DFT results

YAlSnO5 (Pbam) was studied in r2SCAN+rVV10, where its V/N equals 11.6 A^3/atom.